Q: What does r2SCAN with HSE06 band edges give for MgBa3Sb2O9 [P63/mmc]?
A: The p type limit above valence band is 0.95 eV and the n type limit below conduction band is 0.84 eV.

Q: What does r2SCAN+rVV10 with HSE06 band edges give for Ba3Al3As5 [R-3c]?
A: The p type limit above valence band is 0.00 eV and the n type limit below conduction band is 0.29 eV.

Q: What does r2SCAN+rVV10 with HSE06 band edges give for ScCuSb2S5 [Cmc21]?
A: The p type limit above valence band is 0.15 eV.

Task: estimate the r2SCAN with HSE06 band edges result for Sr2Ge3O8 [C2/m].
Answer: p type limit above valence band 1.52 eV and n type limit below conduction band 0.43 eV

Task: estimate the r2SCAN with HSE06 band edges result for TaBa3NaO6 [R-3c].
Answer: p type limit above valence band 0.82 eV and n type limit below conduction band 0.14 eV

Q: What does r2SCAN+rVV10 with HSE06 band edges give for CdMg2Se3 [Cc]?
A: The p type limit above valence band is 0.23 eV and the n type limit below conduction band is -0.32 eV.

Q: What does r2SCAN with HSE06 band edges give for ZnDy2S4 [Pnma]?
A: The p type limit above valence band is 0.52 eV and the n type limit below conduction band is 0.35 eV.

Task: estimate the r2SCAN+rVV10 with HSE06 band edges result for C22H12N4 [P-1].
Answer: p type limit above valence band 1.11 eV

Q: What does r2SCAN+rVV10 with HSE06 band edges give for Bi2OS2 [P4/nmm]?
A: The p type limit above valence band is 0.48 eV and the n type limit below conduction band is -0.03 eV.

Q: What does r2SCAN with HSE06 band edges give for ordered Zr0.5Ti0.5O2 [P2/c] (remark: only lower bounds)?
A: The p type limit above valence band is 1.37 eV and the n type limit below conduction band is -0.02 eV.

Task: estimate the r2SCAN with HSE06 band edges result for brannerite-type V2ZnO6 [C2/m].
Answer: p type limit above valence band 1.75 eV and n type limit below conduction band 0.70 eV

Q: What does r2SCAN with HSE06 band edges give for BeHgSe2 [I-42d]?
A: The p type limit above valence band is -0.23 eV and the n type limit below conduction band is 0.27 eV.

Q: What does r2SCAN with HSE06 band edges give for double perovskite YBa2SbO6?
A: The p type limit above valence band is 0.71 eV and the n type limit below conduction band is 1.63 eV.

Task: estimate the r2SCAN with HSE06 band edges result for hexagonal Li3P [P63/mmc].
Answer: p type limit above valence band -0.12 eV and n type limit below conduction band -1.02 eV

Q: What does r2SCAN+rVV10 with HSE06 band edges give for InZnAgTe3 [Cm]?
A: The p type limit above valence band is -0.03 eV and the n type limit below conduction band is 0.32 eV.

Task: estimate the r2SCAN with HSE06 band edges result for ordered Mg0.5Cd0.5SiAs2 [I-4].
Answer: p type limit above valence band -0.03 eV and n type limit below conduction band 0.29 eV

Task: estimate the r2SCAN with HSE06 band edges result for AlTaO4 [C2/m] (remark: only lower bounds).
Answer: p type limit above valence band 1.87 eV and n type limit below conduction band 0.19 eV

Q: What does r2SCAN with HSE06 band edges give for double perovskite WMgSr2O6 [I4/m] (remark: only lower bounds)?
A: The p type limit above valence band is 1.46 eV and the n type limit below conduction band is -0.15 eV.

Q: What does r2SCAN with HSE06 band edges give for ZnSe2O5 [Pbcn]?
A: The p type limit above valence band is 0.94 eV and the n type limit below conduction band is 1.84 eV.

Task: estimate the r2SCAN with HSE06 band edges result for ZnTa2O6 [P42/mnm].
Answer: p type limit above valence band 2.02 eV and n type limit below conduction band 0.67 eV

Task: estimate the r2SCAN+rVV10 with HSE06 band edges result for Y2ZnSe4 [Fd-3m].
Answer: p type limit above valence band 0.24 eV and n type limit below conduction band -1.00 eV

Task: estimate the r2SCAN+rVV10 with HSE06 band edges result for AuPS4 [P-1].
Answer: p type limit above valence band 0.03 eV

Q: What does r2SCAN with HSE06 band edges give for ZnBa2Si2O7 [C2/c] (remark: only lower bounds)?
A: The p type limit above valence band is 1.21 eV and the n type limit below conduction band is 0.81 eV.

Task: estimate the r2SCAN+rVV10 with HSE06 band edges result for CdGaSbSe [R3m].
Answer: p type limit above valence band -0.32 eV and n type limit below conduction band -0.28 eV

Q: What does r2SCAN+rVV10 with HSE06 band edges give for Cd2SeS [P3m1]?
A: The p type limit above valence band is -0.19 eV and the n type limit below conduction band is -0.82 eV.

Q: What does r2SCAN with HSE06 band edges give for keutschite (Cu2AgAsS4) (remark: only lower bounds)?
A: The p type limit above valence band is -0.72 eV and the n type limit below conduction band is 0.59 eV.

Q: What does r2SCAN+rVV10 with HSE06 band edges give for Ba2CaAl2P4 [C2/m] (remark: only lower bounds)?
A: The p type limit above valence band is -0.61 eV and the n type limit below conduction band is -0.81 eV.

Task: estimate the r2SCAN with HSE06 band edges result for BeCd2O3 [Cmc21].
Answer: p type limit above valence band 0.63 eV and n type limit below conduction band -1.25 eV

Task: estimate the r2SCAN with HSE06 band edges result for ordered ZnSe0.5S0.5 [P3m1].
Answer: p type limit above valence band -0.59 eV and n type limit below conduction band 0.03 eV

Task: estimate the r2SCAN with HSE06 band edges result for La2SiO4Se [Pbcm] (remark: only lower bounds).
Answer: p type limit above valence band -0.13 eV and n type limit below conduction band 1.23 eV

Task: estimate the r2SCAN with HSE06 band edges result for Cu2BaSe2 [Pnma].
Answer: p type limit above valence band -0.61 eV and n type limit below conduction band 1.25 eV

Q: What does r2SCAN with HSE06 band edges give for Bi14O36Se5 [C2]?
A: The p type limit above valence band is 1.81 eV.